DFT results

crystal	case	theory	remark	oxygen 1s core-electron binding energy minus its value at the same site in the defect-free lattice [eV]	O 1s core-level binding energy shift relative to the average over O sites in the perfect crystal [eV]	O 1s BE shift due to initial-state effects, relative to the same lattice site in the pristine bulk [eV]	core-hole screening component of the oxygen 1s XPS chemical shift vs. the same crystallographic site in the defect-free crystal [eV]
baddeleyite-type HfO₂	Lu_Hf-V_O pair, charge -1, on the O site with 4 Hf at 2.14 to 2.25 Å, atom: O with 2 Hf at 2.00 to 2.08 Å and 1 Lu at 2.16 Å, 2.2 Å from the defect	r2SCAN ΔSCF	such values missed their lab check	-0.58	-0.83	-0.60	0.02